Calculations on AtH2Na3 (I4/mmm) ((001) biaxial strain, ε = -2%) with HISS+SOC yield a theoretical Eg^dir of 4.492 eV.